r2SCAN + a Boltzmann size-effect model gives Cu (Fm-3m, no. 225) ((110) surface orientation, [1-10] transport direction, no grain boundaries, purely diffuse surface scattering) (remark: not checked against measurements) an electrical resistivity at T = 295 K for a square cross-section interconnect line with 5 nm width of 10.8 uOhm cm, an electrical resistivity at T = 295 K for a square cross-section interconnect line with 10 nm width of 6.51 uOhm cm and an electrical resistivity at T = 295 K for a square cross-section interconnect line with 20 nm width of 4.23 uOhm cm. r2SCAN + a Boltzmann size-effect model predicts that theta-CuAl2 (I4/mcm) ((100) top surface, current along [001], single crystal with fully diffuse surfaces) (remark: not checked against measurements; its bulk resistivity comes from a calculation that missed its lab check) has an electrical resistivity at T = 295 K for a square cross-section interconnect line with 5 nm width of 18.4 uOhm cm, an electrical resistivity at T = 295 K for a square cross-section interconnect line with 10 nm width of 12.1 uOhm cm and an electrical resistivity at T = 295 K for a square cross-section interconnect line with 20 nm width of 8.77 uOhm cm. r2SCAN + a Boltzmann size-effect model gives MnP-type NiSi ((101) surface orientation, [010] transport direction, no grain boundaries, purely diffuse surface scattering) (remark: not checked against measurements; its bulk resistivity comes from a calculation that missed its lab check) an electrical resistivity at T = 295 K for a square cross-section interconnect line with 5 nm width of 34.0 uOhm cm, an electrical resistivity at T = 295 K for a square cross-section interconnect line with 10 nm width of 21.8 uOhm cm and an electrical resistivity at T = 295 K for a square cross-section interconnect line with 20 nm width of 15.4 uOhm cm. r2SCAN + a Boltzmann size-effect model gives L21 SnCuRh2 (single-crystalline, (111) top surface, in-plane current with I ⟂ [10-1], specularity parameter p = 0 at all surfaces) (remark: not checked against measurements; its bulk resistivity comes from a calculation that missed its lab check) an electrical resistivity at T = 295 K for a square cross-section interconnect line with 5 nm width of 28.9 uOhm cm, an electrical resistivity at T = 295 K for a square cross-section interconnect line with 10 nm width of 17.0 uOhm cm and an electrical resistivity at T = 295 K for a square cross-section interconnect line with 20 nm width of 10.9 uOhm cm.